DFT results

Task: estimate the DFT-r2SCAN result for AcCuTeO6 [P312].
Answer: calculated E_gap 1.1 eV

Task: estimate the DFT-HSE06 result for the (10-10) facet of cadmium(II) oxide (CdO) [P63/m] (4.9 Å film).
Answer: calculated E_gap 0.6 eV
Experiment gives bulk CdO (Fm-3m) an optical gap of 2.5 eV (direct).

Q: What does DFT-HSE06 give for the (11-20) surface of Rb2O [R-3m] (8.3 Å film)?
A: The calculated E_gap is 1.3 eV.

Task: estimate the SG4 result for the HfTi2Ga2(100) surface [P4/mbm] (10.8 Å film).
Answer: calculated E_gap 0.0 eV

Task: estimate the MS-B86bl result for Y3PSb2 [I4/mmm].
Answer: calculated E_gap 0.0 eV

Task: estimate the HISS result for the Ti2V3C4(001) surface [C2/m] (6.3 Å film).
Answer: calculated E_gap 0.0 eV

Task: estimate the DFT-HSE06 result for PtAl4Si [R-3m].
Answer: calculated E_gap 0.0 eV

Q: What does DFT-HSE06 give for the Ga3Al2P5(100) surface [C2] (17.2 Å film)?
A: The calculated E_gap is 1.9 eV.

Q: What does sX-LDA give for InGaAsSb [Cm]?
A: The calculated E_gap is 0.0 eV.

Q: What does BEEF-vdW give for a (010) film of MnIr5 (about 11 Å thick, with Rh for the outermost Ir)?
A: The calculated E_gap is 0.0 eV.

Task: estimate the DFT-r2SCAN result for CsPbInBrCl5 [P1].
Answer: calculated E_gap 3.7 eV

Q: What does DFT-HSE06 give for the Cu2HfS3(110) surface [C2/m] (3.6 Å film)?
A: The calculated E_gap is 2.2 eV.

Task: estimate the DFT-r2SCAN result for Sn5Si3Ge2 [Cm].
Answer: calculated E_gap 0.0 eV

Task: estimate the DFT-HSE06 result for Ir2AuSi2 [I4/mmm].
Answer: calculated E_gap 0.0 eV

Task: estimate the DFT-HSE06 result for ZrTi3PdAu [I4/mmm] (remark: doubtful: it relaxed to a cell whose proportions differ from the given one's by over 8%).
Answer: calculated E_gap 0.0 eV

Task: estimate the optB88-vdW result for the MoAl4(101) surface [I4/m] (12.4 Å film).
Answer: calculated E_gap 0.0 eV

Task: estimate the HSE12 result for Hf2Fe2IrRhAlIn [I212121] (remark: doubtful).
Answer: calculated E_gap 1.2 eV

Q: What does DFT-PBEsol give for the Na3HoCl6(010) surface [P21/c] (7.2 Å film)?
A: The calculated E_gap is 0.8 eV.

Task: estimate the DFT-HSE06 result for the V2CS(11-20) surface [R-3m] (4.6 Å film).
Answer: calculated E_gap 0.0 eV

Task: estimate the DFT-HSE06 result for the ScBiO3(001) surface [P21/c] (7.5 Å film).
Answer: calculated E_gap 4.4 eV

Q: What does DFT-r2SCAN give for InAl4P4As [R3m]?
A: The calculated E_gap is 1.6 eV.

Task: estimate the DFT-HSE06 result for the BaRhCu2(11-20) surface [R3m] (4.3 Å film).
Answer: calculated E_gap 0.0 eV

Q: What does DFT-HSE06 give for Ba2PtNi [R3m]?
A: The calculated E_gap is 0.0 eV.

Task: estimate the DFT-HSE06 result for the FeCoNi4(110) surface [Pmm2] (8.0 Å film).
Answer: calculated E_gap 0.0 eV

Q: What does DFT-HSE06 give for the IrGa2O6(100) surface [Pnnm] (9.0 Å film)?
A: The calculated E_gap is 0.0 eV.

Task: estimate the RS-DDH result for β-cristobalite silicon dioxide [I-42d].
Answer: calculated E_gap 10.2 eV
In experiments on SiO2 (phase not stated), the band gap is 9.0 eV (indirect).

Q: What does DFT-r2SCAN give for Ag3Pd2Sn [C2]?
A: The calculated E_gap is 0.0 eV.

Q: What does DFT (LDA) give for the Ga3AlN2P2(11-20) surface [R3m] (7.0 Å film)?
A: The calculated E_gap is 0.9 eV.

Q: What does DFT-r2SCAN give for Cu21SiGe2 [Immm]?
A: The calculated E_gap is 0.0 eV.

Q: What does DFT-HSE06 give for the (0001) facet of hafnium digermanide (HfGe2) [P6222] (7.0 Å film)?
A: The calculated E_gap is 0.0 eV.
Measurements on bulk HfGe2 (Cmcm) find a band gap of 0 eV (a metal, no gap).

Q: What does DFT-r2SCAN give for the CaNbB4(11-20) surface [P6/mmm] (7.7 Å film)?
A: The calculated E_gap is 0.0 eV.

Task: estimate the r2SCAN+D3(BJ)-ATM result for the (010) surface of Au4CuGa [Cmmm] (16.3 Å film).
Answer: calculated E_gap 0.0 eV